* tetragonal Ti2FeNi2Sn2 (space group I-42d, No. 122): DFT (PBE) density 7.59 g/cm³, energy above competing phases 78 meV/atom, cohesive energy 4.86 eV/atom, states at Fermi level 0.45 per eV per atom
* Mn4PN5 (space group C2): r2SCAN meta-GGA largest atomic moment 3.41 μB, magnetisation 0.00 T, size of the spin polarisation at Fermi level 0.0 %, lead of parallel spins over the best other order -347.3 meV per magnetic atom
* tetragonal Cd2MnO4 (space group I41/amd, No. 141): r²SCAN+U formation energy -1.34 eV per atom
* monoclinic BaYFe2O6 (space group Pc, No. 7): r2SCAN meta-GGA density 6.08 g/cm³, energy above competing phases 67 meV/atom, cohesive energy 5.72 eV/atom